First-principles data

When Ga5As2Sb3 in R3m is calculated with DFT-PBEsol, the formation enthalpy is -0.17 eV per atom.
We ran DFT-HSE06 on tetragonal NaMnAsO4 in I-4 (↑↑↓ spin order) and found that its maximum site-projected spin moment is 4.502 μ_B and its energy relative to the ferromagnetically initialized state is -1.835 meV per Mn atom.
When SrSnHf2O6 in R3 is calculated with GW (G0W0@HSE06), the calculated band gap is 4.80 eV.
When tetragonal Cs2InI5 in P4/mmm is calculated with DFT-PBEsol, the Voigt–Reuss–Hill shear modulus is 3.37 GPa, the E_Hill is 9.05 GPa, the elastic stiffness coefficient c11 is 20.05 GPa, the elastic stiffness coefficient c12 is 1.62 GPa and the elastic stiffness coefficient c13 is 3.61 GPa.
When trigonal HfNbVTe6 in P3m1 is calculated with optB88-vdW, the calculated band gap is 0.00 eV.
When orthorhombic lead(II,IV) oxide in Pbam is calculated with DFT-PBEsol, the conduction-band effective mass is 0.57 m_0.
When CdH12TeO9 in R3 is calculated with HSE06+BSE, the E_b^exc of the direct-exciton ground state is 1.782 eV, the excitation energy of the lowest-lying bright excitonic state is 4.151 eV and the refractive index at 589 nm including excitonic effects is 1.712.
We ran DFT-HSE06 on Li2ZnGeSe4 in I-42m and found that its calculated band gap is 2.32 eV. Experimentally, Li2ZnGeSe4 (monoclinic, Pc) has a band gap of 2.5 eV (approximate value).
When orthorhombic tantalum monoboride in Pnma is calculated with DFT-PBEsol, the θ_D from the mean sound velocity is 585.3 K.
When rhombohedral KBa2O6Br in R-3 (lattice parameters set to KBa2O6I values) is calculated with DFT-r2SCAN, the median energy of optical transitions is 8.996 eV.
We ran PET-OMat-S (machine-learned potential) on orthorhombic Co5Cu2Al7 in Cmmm and found that its formation enthalpy is -0.48 eV per atom.
We ran DFT-r2SCAN on trigonal Pb3MnBi2O9 in P-3m1 (lattice parameters set to Ba3MnBi2O9 values) and found that its electronic DOS in a window of about ±0.4 eV centered on the Fermi energy is 0.090 states/eV per atom, its spin polarisation of the electronic states near the Fermi level is 6.19 % and its maximum site-projected spin moment is 2.904 μ_B.